Mg on the Ga site (Mg$_{Ga}$) in beta-Ga$_{2}$O$_{3}$ was studied in r2SCAN, against HSE06's band edges, where its acceptor ionization energy ΔE$_{A}$ from the valence band edge equals 1.28 eV, its ionisation energy of the defect's deepest level with respect to the closer band edge equals 1.28 eV, its defect PL peak position equals 1.79 eV and its classical carrier capture barrier ΔE$_{b}$ equals 0.72 eV.